DFT-r2SCAN predicts that Mo3Ir (Pm-3n, no. 223) (with the lattice vectors of Nb3Ir) (remark: doubtful) has an average DOS within approximately ±0.2 eV of the Fermi level of 1.202 states/eV per atom.